Simulation summary

formula; symmetry; theory; heat of formation [eV/atom]
NaSiB; P4/nmm, no. 129; GGA-PBE; 0.33